## O at an interstitial site in amorphous In-Zn oxide (In:Zn = 1:2 at. ratio), at a site where it rests at charge 0 as a peroxide ion, with O bonded to Zn at 1.97 Å, In at 2.09 Å, and O bonded to Zn at 2.06 Å, Zn at 2.12 Å, Zn at 2.18 Å
HISS results
remark: a learned potential made the glass; not checked against measurements, and a related check on crystals missed; a single hole may be bound too weakly; one site in one model; a lower form of another sort isn't counted
(0/-) level's depth below the conduction band minimum: 0.44 eV
(-/2-) level's depth below the conduction band minimum: 1.19 eV
(0/-) level relative to the valence band maximum: 2.46 eV
(-/2-) level relative to the valence band maximum: 1.72 eV

## Si-O bond breaking by HF2⁻(aq) in SiO2 modeled as a Si(OSiH3)(OH)2-OH cluster, 3 extra explicit H2O, [etchant] = 1 M, associative pathway
ωB97M-V/C-PCM//B3LYP-D4 results
remark: this method missed its lab check; the change with temperature is unreliable
decadic logarithm of the Eyring–Polanyi rate per bond in s⁻¹ at 80 °C with etchant at 1 mol dm⁻³: 4.1